amorphous indium-zinc oxide (2:1 In:Zn), O atom (bonded to 3 In; 1.80 Å from the defect) at interstitial H (charge +1; as a hydroxyl; nearest metals Zn at 2.3 Å, In at 2.6 Å, In at 2.6 Å, Zn at 2.6 Å and In at 2.9 Å) by HSE06 on r²SCAN geometries (remark: such values missed their lab check; a learned potential made the glass) -> C_Q(¹⁷O) 3.87 MHz
glassy InGaZnO$_4$, O atom (bonded to 2 In, 1 Ga and 1 Zn at 1.87 to 2.35 Å), quenched sample no. 7, free of defects by r²SCAN with semicore states (remark: such values missed their lab check; a learned potential made the glass) -> C_Q(¹⁷O) -2.37 MHz